Crystal & Case & Functional & Remark & Aluminum 2p3/2 core-electron binding energy shift (ΔCEBE) from the same level in the substrate [eV] \\
\hline
bare (0001) surface of α-Al2O3 & surface Al atom (bonded to 3 O, and to N of the adsorbate; 0.4 Å above the adsorbate-free surface's top heavy atom) beside reacted trisilylamine (split into H8NSi3 (on Al and O) and H (on Al)), adsorption density 0.73 nm⁻² & HSE06 ΔSCF on r2SCAN+rVV10 geometries & its lab check passed, but had no case like this; other products may be lower & -0.13 \\